compound; space group; case; theory; remark; defect formation enthalpy ΔH_f [eV]
Ca₂Pd₆Sn; P-3; Oᵢ× defect, 27-atom supercell, referenced to the pure elements; r2SCAN+D3(BJ)-ATM; -; -1.56
Sn2Ge3Te5; Cm; neutral Cu interstitial, 40-atom cell, from the pure elements; PBEsol; -; 1.04
Cs2Li2TiO4; P-1; neutral Li vacancy (4-fold site), 36-atom cell, from the pure elements; r2SCAN; -; 4.57
In₄Ga₃P₂As₅; R3m; v_{In}× defect (site 2 of 4), 42-atom supercell, referenced to the pure elements; r2SCAN; doubtful; 3.40